Computed values

ZrTiNi4Te6 (space group Pm) / r2SCAN+D3(BJ) / mean distance from Ti to its 10 nearest neighbours: 2.798 Å / mean distance from Zr to its 10 nearest neighbours: 2.872 Å